Calculated properties

With r2SCAN+U, we obtain for RhFeF₆ (R-3, no. 148) a per-axis rms displacement of Fe atoms from equilibrium at 298 K of 0.071 Å, a per-axis rms displacement of Rh atoms from equilibrium at 298 K of 0.065 Å and a per-axis rms displacement of F atoms from equilibrium at 298 K of 0.099 Å.

Calculations on RhSi (P2₁/c, no. 14) with r²SCAN yield a per-axis rms displacement of Rh atoms from equilibrium at 298 K of 0.060 Å and a per-axis rms displacement of Si atoms from equilibrium at 298 K of 0.069 Å.

Calculations on BiSiTe₃ (R-3, no. 148) with r2SCAN+rVV10 yield a per-axis rms displacement of Bi atoms from equilibrium at 298 K of 0.140 Å, a per-axis rms displacement of Si atoms from equilibrium at 298 K of 0.125 Å and a per-axis rms displacement of Te atoms from equilibrium at 298 K of 0.133 Å.

Calculations on WTiZnBa₃O₉ (P6₃mc, no. 186) with r²SCAN yield a per-axis rms displacement of Ba atoms from equilibrium at 298 K of 0.087 Å, a per-axis rms displacement of Zn atoms from equilibrium at 298 K of 0.081 Å, a per-axis rms displacement of Ti atoms from equilibrium at 298 K of 0.070 Å, a per-axis rms displacement of W atoms from equilibrium at 298 K of 0.066 Å and a per-axis rms displacement of O atoms from equilibrium at 298 K of 0.094 Å.

With r2SCAN+rVV10, we obtain for AgLaBaTe₂S (Cmcm, no. 63) a per-axis rms displacement of Ag atoms from equilibrium at 298 K of 0.128 Å, a per-axis rms displacement of Ba atoms from equilibrium at 298 K of 0.107 Å, a per-axis rms displacement of La atoms from equilibrium at 298 K of 0.092 Å, a per-axis rms displacement of Te atoms from equilibrium at 298 K of 0.100 Å and a per-axis rms displacement of S atoms from equilibrium at 298 K of 0.099 Å.

With r²SCAN, we obtain for AgCa (Cmcm, no. 63) a per-axis rms displacement of Ca atoms from equilibrium at 298 K of 0.124 Å and a per-axis rms displacement of Ag atoms from equilibrium at 298 K of 0.129 Å.

With r2SCAN+U, we obtain for Co₂Y₅O₁₂ (P1, no. 1) a per-axis rms displacement of Y atoms from equilibrium at 298 K of 0.062 Å, a per-axis rms displacement of Co atoms from equilibrium at 298 K of 0.055 Å and a per-axis rms displacement of O atoms from equilibrium at 298 K of 0.072 Å.

Calculations on MgNb2O6 (Pbcn) with r²SCAN yield a per-axis rms displacement of Mg atoms from equilibrium at 298 K of 0.076 Å, a per-axis rms displacement of Nb atoms from equilibrium at 298 K of 0.061 Å and a per-axis rms displacement of O atoms from equilibrium at 298 K of 0.076 Å.

Calculations on NASICON-type AgZr₂P₃O₁₂ with r²SCAN yield a per-axis rms displacement of Ag atoms from equilibrium at 298 K of 0.373 Å, a per-axis rms displacement of Zr atoms from equilibrium at 298 K of 0.073 Å, a per-axis rms displacement of P atoms from equilibrium at 298 K of 0.077 Å and a per-axis rms displacement of O atoms from equilibrium at 298 K of 0.117 Å.

With r²SCAN, we obtain for RuAlBiO₆ (P4₂nm, no. 102) a per-axis rms displacement of Bi atoms from equilibrium at 298 K of 0.055 Å, a per-axis rms displacement of Al atoms from equilibrium at 298 K of 0.062 Å, a per-axis rms displacement of Ru atoms from equilibrium at 298 K of 0.049 Å and a per-axis rms displacement of O atoms from equilibrium at 298 K of 0.073 Å.

Calculations on In₄HgTe₃ (P2/c, no. 13) with r2SCAN+rVV10 yield a per-axis rms displacement of Hg atoms from equilibrium at 298 K of 0.150 Å, a per-axis rms displacement of In atoms from equilibrium at 298 K of 0.151 Å and a per-axis rms displacement of Te atoms from equilibrium at 298 K of 0.129 Å.

With r2SCAN+rVV10, we obtain for AlLaBa₂Te₅ (Cmc2₁, no. 36) a per-axis rms displacement of Ba atoms from equilibrium at 298 K of 0.125 Å, a per-axis rms displacement of La atoms from equilibrium at 298 K of 0.114 Å, a per-axis rms displacement of Al atoms from equilibrium at 298 K of 0.125 Å and a per-axis rms displacement of Te atoms from equilibrium at 298 K of 0.121 Å.

Calculations on cubic quadruple perovskite Mn₇SrO₁₂ with r2SCAN+U yield a per-axis rms displacement of Sr atoms from equilibrium at 298 K of 0.069 Å, a per-axis rms displacement of Mn atoms from equilibrium at 298 K of 0.071 Å and a per-axis rms displacement of O atoms from equilibrium at 298 K of 0.080 Å.

With r²SCAN, we obtain for CrSmS₃ (Pnma, no. 62) a per-axis rms displacement of Sm atoms from equilibrium at 298 K of 0.079 Å, a per-axis rms displacement of Cr atoms from equilibrium at 298 K of 0.072 Å and a per-axis rms displacement of S atoms from equilibrium at 298 K of 0.076 Å.

Calculations on layered double perovskite CdCs₄Sb₂Cl₁₂ with r2SCAN+rVV10 yield a per-axis rms displacement of Cs atoms from equilibrium at 298 K of 0.184 Å, a per-axis rms displacement of Cd atoms from equilibrium at 298 K of 0.125 Å, a per-axis rms displacement of Sb atoms from equilibrium at 298 K of 0.130 Å and a per-axis rms displacement of Cl atoms from equilibrium at 298 K of 0.193 Å.

Calculations on Tc₂Th (P6₃/mmc, no. 194) with r²SCAN yield a per-axis rms displacement of Th atoms from equilibrium at 298 K of 0.095 Å and a per-axis rms displacement of Tc atoms from equilibrium at 298 K of 0.096 Å.

With r²SCAN, we obtain for Zr₂CS MAX phase (P6₃/mmc, no. 194) a per-axis rms displacement of Zr atoms from equilibrium at 298 K of 0.055 Å, a per-axis rms displacement of C atoms from equilibrium at 298 K of 0.065 Å and a per-axis rms displacement of S atoms from equilibrium at 298 K of 0.062 Å.

Calculations on antifluorite Rb₂S with r2SCAN+rVV10 yield a per-axis rms displacement of Rb atoms from equilibrium at 298 K of 0.161 Å and a per-axis rms displacement of S atoms from equilibrium at 298 K of 0.149 Å.

Calculations on CaPt(BO3)2 (R-3) with r²SCAN yield a per-axis rms displacement of Ca atoms from equilibrium at 298 K of 0.078 Å, a per-axis rms displacement of Pt atoms from equilibrium at 298 K of 0.054 Å, a per-axis rms displacement of B atoms from equilibrium at 298 K of 0.070 Å and a per-axis rms displacement of O atoms from equilibrium at 298 K of 0.080 Å.

Calculations on P₂O₅ (Fdd2, no. 43) with r²SCAN yield a per-axis rms displacement of P atoms from equilibrium at 298 K of 0.087 Å and a per-axis rms displacement of O atoms from equilibrium at 298 K of 0.115 Å.

Calculations on ordered Mg₀.₅Hg₀.₂₅Cd₀.₂₅S (I-42m, no. 121) with r²SCAN yield a per-axis rms displacement of Mg atoms from equilibrium at 298 K of 0.119 Å, a per-axis rms displacement of Hg atoms from equilibrium at 298 K of 0.150 Å, a per-axis rms displacement of Cd atoms from equilibrium at 298 K of 0.129 Å and a per-axis rms displacement of S atoms from equilibrium at 298 K of 0.113 Å.

Calculations on Sr11Ir4O24 (I41/a) with r²SCAN yield a per-axis rms displacement of Sr atoms from equilibrium at 298 K of 0.095 Å, a per-axis rms displacement of Ir atoms from equilibrium at 298 K of 0.065 Å and a per-axis rms displacement of O atoms from equilibrium at 298 K of 0.100 Å.

With r2SCAN+U, we obtain for Ti₂MgO₄ (Imma, no. 74) a per-axis rms displacement of Mg atoms from equilibrium at 298 K of 0.075 Å, a per-axis rms displacement of Ti atoms from equilibrium at 298 K of 0.071 Å and a per-axis rms displacement of O atoms from equilibrium at 298 K of 0.077 Å.

With r²SCAN, we obtain for Sr₂CuP₂O₈ (C2/m, no. 12) a per-axis rms displacement of Sr atoms from equilibrium at 298 K of 0.090 Å, a per-axis rms displacement of Cu atoms from equilibrium at 298 K of 0.082 Å, a per-axis rms displacement of P atoms from equilibrium at 298 K of 0.079 Å and a per-axis rms displacement of O atoms from equilibrium at 298 K of 0.103 Å.

Calculations on Ga₂Mg₂Se₂S₃ (P-3m1, no. 164) with r2SCAN+rVV10 yield a per-axis rms displacement of Mg atoms from equilibrium at 298 K of 0.107 Å, a per-axis rms displacement of Ga atoms from equilibrium at 298 K of 0.097 Å, a per-axis rms displacement of Se atoms from equilibrium at 298 K of 0.093 Å and a per-axis rms displacement of S atoms from equilibrium at 298 K of 0.096 Å.

Calculations on Nb₃Se₄ (P6₃/m, no. 176) with r²SCAN yield a per-axis rms displacement of Nb atoms from equilibrium at 298 K of 0.070 Å and a per-axis rms displacement of Se atoms from equilibrium at 298 K of 0.075 Å.

With r2SCAN+rVV10, we obtain for Sr2SbH (P4/nmm) a per-axis rms displacement of Sr atoms from equilibrium at 298 K of 0.104 Å, a per-axis rms displacement of Sb atoms from equilibrium at 298 K of 0.096 Å and a per-axis rms displacement of H atoms from equilibrium at 298 K of 0.156 Å.

Calculations on Sr₂SnO₈H₈ (P2₁/c, no. 14) with r²SCAN yield a per-axis rms displacement of Sr atoms from equilibrium at 298 K of 0.093 Å, a per-axis rms displacement of Sn atoms from equilibrium at 298 K of 0.078 Å, a per-axis rms displacement of O atoms from equilibrium at 298 K of 0.108 Å and a per-axis rms displacement of H atoms from equilibrium at 298 K of 0.167 Å.

Calculations on SrMnO(BO3) (Pnma) with r2SCAN+U yield a per-axis rms displacement of Sr atoms from equilibrium at 298 K of 0.083 Å, a per-axis rms displacement of Mn atoms from equilibrium at 298 K of 0.072 Å, a per-axis rms displacement of B atoms from equilibrium at 298 K of 0.075 Å and a per-axis rms displacement of O atoms from equilibrium at 298 K of 0.087 Å.

Calculations on WYB₄ (Pbam, no. 55) with r²SCAN yield a per-axis rms displacement of Y atoms from equilibrium at 298 K of 0.052 Å, a per-axis rms displacement of W atoms from equilibrium at 298 K of 0.041 Å and a per-axis rms displacement of B atoms from equilibrium at 298 K of 0.060 Å.

Calculations on MgIn₂B₂O₆ (P-1, no. 2) with r²SCAN yield a per-axis rms displacement of Mg atoms from equilibrium at 298 K of 0.087 Å, a per-axis rms displacement of In atoms from equilibrium at 298 K of 0.089 Å, a per-axis rms displacement of B atoms from equilibrium at 298 K of 0.083 Å and a per-axis rms displacement of O atoms from equilibrium at 298 K of 0.094 Å.

With r²SCAN, we obtain for Ga2O3 (P63/mmc) a per-axis rms displacement of Ga atoms from equilibrium at 298 K of 0.066 Å and a per-axis rms displacement of O atoms from equilibrium at 298 K of 0.071 Å.